Calculated properties

When BaNiN3 [C2/m] is calculated with HSE06 with spin–orbit coupling, the intrinsic conductivity normalised by the relaxation time τ at 900 K is 0.00040 ×10¹⁸ per Ω m s.

When TaMn2Al5 [I4/mmm] is calculated with r2SCAN with spin–orbit coupling, the Mn orbital magnetic moment (spin quantization axis along c) is 0.030 μB, the orbital moment of Ta for a-axis magnetisation is -0.015 μB and the orbital moment of Mn for a-axis magnetisation is 0.028 μB.

We ran DFT-r2SCAN on the 193Ir Mössbauer spectrum of La3Ir2Ge7 [Cmmm] and found that its quadrupole splitting (QS) at the Ir site is -0.91 mm/s, its zz component of the Ir electric-field-gradient tensor in its principal axis system is -5.89 ×10²¹ V/m² and its Ir-site field-gradient asymmetry parameter is 0.15.

We ran DFT-HSE06 on K3Li2ScF9 [P-3m1] and found that its magnitude of the largest F magnetic moment within atomic spheres is 0.34 μB.

When Ge_B in Zn4B6O13 [I-43m] (in the growth that favours it most) is calculated with r2SCAN with HSE06 band edges, the ΔE_f(q = +1) with the Fermi energy at the VBM is -1.90 eV.

When Ca and P on each other's sites in CaP [P-62m] (charge: 0) is calculated with DFT-r2SCAN (remark: ends as another defect, in which an exchanged atom lies far from the site that it was given), the energy cost of swapping two nearby atoms is 7.00 eV.

We ran r2SCAN+rVV10 shifted to the HSE06 gap on Cs8Au3I4 [C2/m] and found that its refractive index at 589 nm for light polarized at 19° to a is 1.80 and its index of refraction at 589 nm for light polarized 64° from the c-axis is 1.90.

When Se80Sb20 glass is calculated with a learned potential (remark: the network and its density may be an artifact of the potential), the mean coordination number (MCN) is 2.261.

We ran r2SCAN with spin–orbit coupling on Hf3Fe8Si [R3m] and found that its Si orbital magnetic moment (spin quantization axis along c) is -0.003 μB and its orbital moment of Si for a-axis magnetisation is -0.002 μB.

When Na2HgSI2 [Cmcm] is calculated with r2SCAN+rVV10, the zz component of the Hg electric-field-gradient tensor in its principal axis system is -70.3 ×10²¹ V/m² and the Hg-site field-gradient asymmetry parameter is 0.17.

When Al on Zn's site in ZnInGaO4 [R3m] (in the growth that favours it most) is calculated with r2SCAN with HSE06 band edges (remark: further charges may be stable), the ΔE_f(q = 0) with the Fermi energy at the VBM is 0.27 eV.

When the Ca_Zr–N_O pair in baddeleyite (ZrO2) is calculated with DFT-r2SCAN (remark: Ca_Zr–N_O(+5) may not be converged), the metastable (5+/4+) thermodynamic transition level above the valence band edge is -0.11 eV.

We ran DFT-r2SCAN on BaHgF4 [C2/c] and found that its absolute value of the nuclear quadrupole coupling constant of mercury is 289 MHz and its highest zero-field quadrupole resonance frequency of the Hg nuclei is 163 MHz.

When BiSbTe3 [R3m] is calculated with r2SCAN with spin–orbit coupling (remark: The undoped crystal's own electrons and holes change the coefficient by 10 μV/K or more up to 10¹⁹ per cm³ at 300 K, up to 10²⁰ at 600 K and up to 10²⁰ at 900 K, and the second set's often at heavier doping and lower temperature too. Those values hang on the gap, and on giving electrons and holes the same relaxation time. r2SCAN usually makes a gap too narrow. HSE06 gives these bands a gap of 0.06 eV), the intrinsic Seebeck coefficient along the a axis at 300 K is 1 μV/K, the intrinsic Seebeck coefficient along the a axis at 600 K is 4 μV/K and the intrinsic Seebeck coefficient along the a axis at 900 K is 0 μV/K.

When AlTa3(PO4)6 [R3] (at 300 K) is calculated with DFT-r2SCAN, the κ_L along a is 1.8 W m⁻¹ K⁻¹, the b-direction phonon thermal conductivity k_ph is 1.8 W m⁻¹ K⁻¹ and the κ_L,c is 1.3 W m⁻¹ K⁻¹.

We ran r2SCAN+U on NaFe(SO4)2 [C2/m] (at 300 K) and found that its % of heat-carrying phonon scattering from 4ph processes is 11 and its coherence contribution to lattice thermal conductivity in percent is 16.

We ran DFT-r2SCAN on the 193Ir Mössbauer spectrum of Hf6Fe5Ir [Cmmm] and found that its quadrupole splitting (QS) at the Ir site is -1.13 mm/s, its zz component of the Ir electric-field-gradient tensor in its principal axis system is -7.24 ×10²¹ V/m² and its Ir-site field-gradient asymmetry parameter is 0.25.

We ran DFT-HSE06 on Cl_O in CuNb3O8 [P21/c] (site 4e at 0.15 0.07 0.45) (remark: further charges may be stable) and found that its (+/0) thermodynamic transition level above the valence band edge is 1.27 eV and its (+/0) thermodynamic transition level below the conduction band edge is 0.51 eV.

We ran DFT-r2SCAN on SrPdP [P-6m2] and found that its T_lum (film thickness 10 nm) is 44 %.

When N_i in ThNBr [P4/nmm] is calculated with r2SCAN+rVV10 with HSE06 band edges, the (5+/3+) thermodynamic transition level above the valence band edge is 0.22 eV and the (5+/3+) thermodynamic transition level below the conduction band edge is 3.41 eV.

We ran r2SCAN+rVV10 on Ba2PtAl [R3m] and found that its computed VBM–CBM gap is 0.00 eV.

We ran r2SCAN+rVV10 shifted to the HSE06 gap on Cs2PdAt2Cl4 [I4/mmm] and found that its index of refraction n for 589 nm light is 2.73.

We ran r2SCAN with spin–orbit coupling on V6CrAl2 [P-3m1] and found that its magnetocrystalline anisotropy K is 0.037 MJ/m³ and its magnetic anisotropy energy (MAE) is 0.0056 meV per magnetic atom.

When Mn2TiAl [Fm-3m] is calculated with DFT-r2SCAN, the longitudinal wave velocity is 6.06 km/s, the transverse sound velocity is 3.78 km/s, the average sound velocity is 4.17 km/s and the T_D is 523 K.

We ran r2SCAN with HSE06 band edges on Mn_Ga in chalcopyrite InGaP2 (in the growth that favours it most) (remark: further charges may be stable) and found that its midgap formation energy is 0.64 eV.

We ran r2SCAN with spin–orbit coupling on Ti4NbFe5 [P4/mmm] and found that its magnetocrystalline anisotropy K is 0.064 MJ/m³ and its magnetic anisotropy energy (MAE) is 0.026 meV per magnetic atom.

We ran DFT-r2SCAN on CoPtB [Fdd2] and found that its zz component of the Pt electric-field-gradient tensor in its principal axis system is -12.4 ×10²¹ V/m² and its Pt-site field-gradient asymmetry parameter is 0.66.

We ran DFT-r2SCAN on Ba6PtAu2Zn [R3] and found that its zz component of the Pt electric-field-gradient tensor in its principal axis system is -0.23 ×10²¹ V/m² and its Pt-site field-gradient asymmetry parameter is 0.00.

When a rhombohedral GeTe (11-20)/rhombohedral InF3 (10-14) stack is calculated with r2SCAN+rVV10, the work of separation W_sep is 0.65 J m-2 and the interfacial dipole is -0.70 eV.

We ran r2SCAN with spin–orbit coupling on NiIr4CuGa2 [P4/mmm] and found that its Ni orbital magnetic moment (spin quantization axis along c) is 0.040 μB, its orbital moment of Ni for a-axis magnetisation is 0.055 μB and its orbital moment of Ir for a-axis magnetisation is 0.049 μB.

We ran DFT-r2SCAN on the Mössbauer signal from 197Au nuclei in Ba3Rh2Au2 [C2/m] and found that its quadrupole splitting (QS) at the Au site is -2.69 mm/s, its zz component of the Au electric-field-gradient tensor in its principal axis system is -25.0 ×10²¹ V/m² and its Au-site field-gradient asymmetry parameter is 0.30.

When electrons as charge carriers in NaBa4B3N6 [Im-3m] is calculated with HSE06 with spin–orbit coupling, the maximum PF/τ at 300 K with a Seebeck coefficient of at least 100 μV/K in magnitude is 4.0 ×10¹⁰ W/(m K² s) and the maximum PF/τ at 600 K with a Seebeck coefficient of at least 100 μV/K in magnitude is 35 ×10¹⁰ W/(m K² s).